HISS predicts that tetragonal Co2ScSi2 (space group No. 139) has a calculated band gap Eg of 0.00 eV.

PBEsol predicts that tetragonal Bi2Ca2CsRb (space group No. 99) (remark: doubtful) has a mean clamped-ion dielectric constant of 7.135 and a long-wavelength refractive index n∞ averaged over polarisation directions of 2.671.

BLYP predicts that cubic Pt5Y (space group No. 216) has a volume per atom of 18.8 Å³/atom.

BEEF-vdW predicts that trigonal NbRh9Ta2 (space group No. 164) has a heat of formation of -0.57 eV atom⁻¹.

WC predicts that Cu2CoI4 (space group I-42m) (remark: doubtful: it includes the strain energy of another functional's geometry) has a heat of formation of -0.24 eV atom⁻¹.

r2SCAN predicts that orthorhombic IrN2PdSr2 (space group No. 47) has a crystallographic density Dx of 7.450 g/cc, a mean NN distance of 2.165 Å, a unit-cell parameter a of 3.741 Å, a b lattice parameter of 3.895 Å, a c lattice constant of 7.678 Å and a ⟨dNN⟩ (Pd site, 2-fold coordination) of 1.948 Å.

HSE06 gives hexagonal At3CaNa (space group No. 194) (at 1 GPa) a calculated minimum vertical band gap of 2.390 eV.

r2SCAN+rVV10 gives Al5P3BiSb (space group R3m) an electronic DOS in a window of about ±0.2 eV centered on the Fermi energy of 0.052 states/eV per atom.

PBEsol predicts that rhombohedral BiHf2NaO6 (space group No. 146) (+3% uniaxial strain along [11-20]) has a volume per atom of 13.5 Å³/atom.

r2SCAN gives monoclinic AgBSSe (space group No. 9) a mh* (harmonic average over directions) of 0.732 m_e, a maximum zone-centre vibrational frequency of the computational cell of 776.3 cm⁻¹ and an energy of mixing ΔE_mix (reference states: AgBS2 and AgBSe2, both in space group C2/c) of 0.571 meV/atom.

PET-OMat-S (machine-learned potential) gives TiMoRu6 (space group P4/mmm) a lowest ω_opt(Γ) (< 0 if imaginary) of 112.6 cm⁻¹.

HSE06 predicts that orthorhombic AsCuNa2 (space group No. 63) (+2% uniaxial strain along [001], other dimensions held) has a mean NN distance of 2.676 Å, a shortest As nearest-neighbour distance of 2.343 Å and a longest As–neighbour distance in the first coordination sphere of 2.343 Å.

r2SCAN+SOC predicts that rhombohedral BaInPtZn (space group No. 160) (+1.5% uniaxial strain along [0001]) has an electronic DOS in a window of about ±0.2 eV centered on the Fermi energy of 0.412 states/eV per atom, an average vF of 5.225 10⁵ m/s, an E_strained − E_unstrained of 1.003 meV/atom and a longitudinal stress in uniaxial tension (+) or compression (−) of 0.863 GPa.

r2SCAN predicts that NiSn (space group P63/mmc) (remark: without LO-TO splitting) has an ω_max(Γ) of 257 cm⁻¹.

MACE-MPA-0 (machine-learned potential) predicts that hexagonal Ag4Ga2ScZr (space group No. 187) has an elastic stiffness constant C44 of 32.53 GPa, a νH of 0.345, a polycrystalline P-wave velocity of 4.332 km s⁻¹, a transverse sound velocity vt of the polycrystalline aggregate of 2.109 km s⁻¹ and a Debye temperature from elastic wave velocities of 263.9 K.

PET-OMat-S (machine-learned potential) gives rhombohedral Al3As5In2 (space group No. 160) a volume per atom of 25.8 Å³/atom.

optB86b-vdW predicts that hexagonal Te4VW (space group No. 187) has a volume per atom of 25.3 Å³/atom.

PET-OMat-S (machine-learned potential) predicts that Mg2Ge3 (space group Pnnm) (remark: without LO-TO splitting) has an ω_max(Γ) of 255 cm⁻¹.

HSE06 gives Na2CuAsSe4 (space group I-42m) (on the lattice of Na2CuAsS4) a calculated minimum vertical band gap of 1.240 eV.

r2SCAN predicts that monoclinic B2Cs6OS5 (space group No. 6) has a crystallographic density Dx of 2.431 g/cc, a mean NN distance of 2.420 Å, a unit-cell parameter a of 12.08 Å, a b lattice parameter of 5.002 Å, a c lattice constant of 12.67 Å and a β angle of the conventional unit cell of 117.3 deg.

PET-OMAD-S (machine-learned potential) predicts that CaAl2Se4 (space group Cccm) has a heat of formation of -1.19 eV atom⁻¹.

HSE06 gives Pb3Ga3Ge2SbO14 (space group P321) a crystallographic density Dx of 6.858 g/cc, a mean NN distance of 1.893 Å, a unit-cell parameter a of 8.488 Å, a c lattice constant of 5.130 Å and a ⟨dNN⟩ (Pb site, 8-fold coordination) of 2.712 Å.

optB88-vdW predicts that BeCd4S5 (space group I-4) (at 2 GPa) has a volume per atom of 22.3 Å³/atom.

HSE06 gives tetragonal Ag2CuMo2 (space group No. 107) (at 8 GPa) an electronic DOS in a window of about ±0.2 eV centered on the Fermi energy of 0.517 states/eV per atom.